Computed values

w-ZnO ((0001) film strained biaxially by +2%, single-domain switching through the nonpolar layered hexagonal structure) was studied in r²SCAN+rVV10 (remark: not checked against measurements), where its switching barrier equals 150.6 meV per formula unit.

B incorporated on the N sublattice (BN) in CN₄Si₂ (Aea2) (8b site, CN = 1 (C), d_avg = 1.21 Å) was studied in DD-RSH-CAM, where its distance from the B atom to its nearest neighbour, C (charge -1) equals 1.36 Å, its displacement of the B atom from the lattice site (charge -1) equals 0.15 Å, its distance from the B atom to its nearest neighbour, C (charge -2) equals 1.39 Å and its displacement of the B atom from the lattice site (charge -2) equals 0.63 Å.

Within r2SCAN meta-GGA, an O atom (bonded to 2 Ga and 1 Zn; 3.84 Å from the defect) at interstitial H (charge -1; as a hydroxyl; nearest metals Ga at 2.4 Å, In at 2.7 Å, In at 2.8 Å, Ga at 3.1 Å and Zn at 3.4 Å) in amorphous indium gallium zinc oxide with an atomic ratio of In:Ga:Zn = 1:3:2 (remark: such values missed their lab check; a learned potential made the glass; metals trap two of the electrons, and in HSE06 such forms are almost never as stable as charge +1) is found to have a quadrupole coupling C_Q of ¹⁷O of 5.72 MHz and a field-gradient asymmetry η of 0.07.

A Zr atom (in C8H25N4Zr; bonded to 4 N, and to O of the surface) of reacted Zr(NMe2)4 (turned into C8H25N4Zr (with H from the slab, on O)) on Si(100)-(2×1), with one OH and one H on each dimer, and every OH on the same side of the row (coverage 0.85 per nm²) was studied in r²SCAN on r²SCAN+rVV10 geometries (remark: other products may be lower), where its Bader charge of Zr (ground state) equals 2.45 e.

Within scalar-relativistic r²SCAN, an isolated pair of neutral P and W atoms (lowest electronic state found, positive if the W end is positive) is found to have a dipole moment (0.6 Å apart) of 0.63 D, a dipole moment (0.7 Å apart) of 0.21 D, a dipole moment (0.8 Å apart) of 0.22 D, a dipole moment (0.9 Å apart) of 0.74 D, a dipole moment (1 Å apart) of 1.21 D and a dipole moment (1.1 Å apart) of 1.29 D.

the gas-phase protolysis Ru(C2H5)Cp(CO)2 + HCOOH → Ru(C2H5)(HCOO)(CO)2 + CpH was studied in ωB97X-D3(BJ), where its reaction entropy at 298 K and 1 bar equals 4.8 J/(mol K) and its zero-point contribution to the reaction enthalpy equals -3.2 kJ/mol.

electron-impact dissociative attachment of SbOF gas forming SbO and F⁻ was studied in ωB97M-V//ωB97X-D3(BJ) (remark: not checked against measurements), where its thermochemical threshold energy at 0 K equals 1.32 eV.

the gas-phase dissociative electron attachment e⁻ + imidazole → C3H3N2⁻ (SMILES C1=CN=C[N]1) + H was studied in PBE0-D3(BJ)//ωB97X-D3(BJ) (remark: not checked against measurements), where its thermochemical threshold energy at 0 K equals 1.55 eV.

Within transition-state theory on rev-vdW-DF2//r²SCAN+rVV10, the reaction [C5H7O2]* + Mo(C6H6)2 → [C5H7O2]Mo(C6H6)* + C6H6 at a full inhibitor layer of acetylacetone (enol) (bound by Hacac → C5H7O2* + ½ H2; 3.3 per nm²) on pristine Mo(110) (A = 1.54 nm², P = 10 Pa) (remark: not checked against measurements; a structure isn't fully relaxed; from a constrained structure, not a true saddle; the separated products may be too high; the true top may be higher; with estimated vibrations) is found to have a log10 of the net rate per site in s⁻¹, ignoring competing reactions (150 °C) of -19.5, a log10 of the net rate per site in s⁻¹, ignoring competing reactions (250 °C) of -15.2 and a log10 of the net rate per site in s⁻¹, ignoring competing reactions (350 °C) of -12.3.

ZrO₂:Nd (6.25 cat%) in the monoclinic P21/c phase with compensating V_O on 1.56% of sites (no applied stress, one SQS realization with cell contents Zr₃₀Nd₂O₆₃) was studied in r²SCAN+rVV10, where its density equals 5.896 g/cm³ and its effective polar phonon frequency equals 337 cm-1.

the reaction NiO(dmap)* → NiO* + dmap* on Ni(111) (dmap: 1-dimethylamino-2-propoxide) was studied in optB88-vdW//rev-vdW-DF2 (remark: the same calculation in rev-vdW-DF2 missed its lab check; the saddle has no imaginary mode on a rigid slab; DFT didn't follow the whole path), where its activation barrier from the adsorbed reactant equals 1.17 eV.

the reaction SiI2* → SiI* + I* on Si-terminated NiSi2(111) was studied in harmonic transition-state theory on rev-vdW-DF2 (remark: this method missed its lab check on barriers; no saddle, as the path falls straight to the products; a reactant or product has no intact minimum), where its log10 of the backward rate constant in s⁻¹ (300 °C, per site at unit coverages) equals 9.7.

The reaction Al-O + NH3 → Al-NH2 + H-O of one molecule with one Al-O bond in amorphous Zr2Al2O7 (at one 1.85 Å bond picked as typical, with the attacked Al bonded to 6 O, and the leaving O to 2 Al and 1 Zr at angles of 111° and 114° to the bond) was studied in PBE0-D3(BJ) on r²SCAN+rVV10 geometries (remark: a learned potential made the glass; the attacked bond doesn't fully break), where its computed gap of the cell at Γ (at the transition state) equals 5.99 eV and its computed gap of the cell at Γ (in the product) equals 5.93 eV.

Zr incorporated on the Si sublattice (ZrSi) in β-N₄Si₃ (P6₃/m) (neutral defects at 1e20 cm⁻³) was studied in HSE06 (partly with r²SCAN force constants) + T-matrix and Boltzmann transport (remark: the same calculation in r2SCAN missed its lab check; may not be converged in the phonon mesh; this method makes the pure crystal's conductivity far too high), where its lattice thermal conductivity at 300 K (perpendicular to c) equals 53.4 W/(m K) and its lattice thermal conductivity at 300 K (along c) equals 96.5 W/(m K).

Within binary-encounter-Bethe (BEB) theory on Hartree-Fock orbitals with an ωB97M-V threshold, gaseous AlPhCl (name: chloro(phenyl)aluminium) (remark: not checked against measurements) is found to have a peak total electron-impact ionization cross section of 18.5 Å² and an electron energy at the peak of the ionization cross section of 69 eV.

the Ir(CH₂CHCH₂)(CO)₃/SiH₄ thermal ALD process for IrSi on Si-terminated IrSi(011) (b < a < c) (doses: 10 Pa for 2 s then 100 Pa for 10 s, with 5 s purges) was studied in a mean-field microkinetic model on optB88-vdW//rev-vdW-DF2 (worse than guessing on published processes) (remark: this model missed its lab check; growth from the precursor alone may be false; the model has no sink for the precursor's carbon, so any that stays limits growth; unlimited, CVD-like growth from an endless supply of gas, off the film's composition, with solid C favoured; the amount may depend on the film's assumed reach), where its net Ir growth per cycle (300 °C) equals 20 atoms/nm² and its net Si growth per cycle (300 °C) equals 34 atoms/nm².

H⁺ release from aqueous [VO(OH)(H₂O)₄]⁺ with elimination of H₂O to form dissolved [VO(OH)₂(H₂O)₂] was studied in PBE0-D3(BJ)/SMD//B3LYP-D4 with 12 explicit outer waters (remark: the same calculation in ωB97M-V/SMD missed its lab check; the method's mean absolute error on like measurements is 2.2 log units), where its pKa at 25 °C equals 1.4.

an N vacancy with added S near the interface of Si3N4 on Si(001) (0.1 Å into the Si from interface 1) was studied in HISS (remark: one site in one model; one charge is only metastable; the same calculation in HSE06 missed its lab check), where its transition level above valence band of Si (+1/0) equals 1.54 eV and its transition level above valence band of Si (0/-1) equals 1.69 eV.

a lone Ru adatom on the Al-alloyed Cu(100) surface, with Al in 25% of top-layer sites was studied in transition-state theory on r²SCAN+rVV10 (remark: not checked against measurements; the added element's arrangement is assumed), where its rate per path of hopping in the easiest direction (25 °C) equals 0.016 s⁻¹, its rate per path of hopping in the easiest direction (100 °C) equals 12 s⁻¹, its rate per path of hopping in the easiest direction (250 °C) equals 23000 s⁻¹ and its rate per path of hopping in the easiest direction (400 °C) equals 1.5e+06 s⁻¹.

tetragonal (P42/nmc) Hf0.5Zr0.5O2 with uncompensated vacancies on 3.12% of the O sites (stress-free, one quasi-random Hf16Zr16O62 cell) was studied in HSE06 on r²SCAN+rVV10 geometries (remark: not checked against measurements), where its highest filled level relative to the polar Pca21 phase's (aligned at the anions) equals 0.52 eV and its lowest empty level relative to the polar Pca21 phase's (aligned at the anions) equals 0.08 eV.

An N atom (in AlClH2N; bonded to 2 H and Al; accepting an H bond from O) of the adsorbed product of the step O-AlCl2* + NH3 → O-AlCl(NH2)* + HCl (earlier: AlCl3 monomer binds at O-H and loses Cl as HCl) on α-cristobalite SiO₂(101) with 4.9 Q³ silanols/nm² (adsorbed at an areal density of 0.61/nm²) was studied in r²SCAN ΔSCF on r²SCAN+rVV10 geometries (remark: its lab check passed, but had no case like this; the product may have lower forms), where its core-level N 1s binding energy (from the vacuum level of the adsorbate-free surface, calibrated to one measured line) equals 404.25 eV.

Within HSE06 + Boltzmann transport with a constant mean free path, Chevrel phase LuMo₆S₈ (r2SCAN-relaxed structure) (remark: the same calculation in r2SCAN missed its lab check; so anisotropic that a polycrystal's value can lie far from the mean) is found to have an apparent carrier density from the size of the mean Hall coefficient at 295 K of 0.396 ×10²² cm⁻³ and a Hall mobility at 295 K per nm of mean free path of 3.32 cm²/(V s).

the reaction C2H2* → CHC* + H* on Al/Ni-terminated NiAl(110) was studied in RPBE//rev-vdW-DF2, where its activation barrier from the adsorbed reactant equals 1.56 eV and its energy of the transition state relative to the gas-phase reactant equals 0.09 eV.

Within rev-vdW-DF2, cleavage of hydrogen from surface-bound AlH₂(CH₃), with AlH(CH₃) and H both staying adsorbed, on RuAl(100) terminated by aluminum (remark: this method puts whole depositions too far uphill) is found to have a reaction energy (each species adsorbed separately) of 0.83 eV.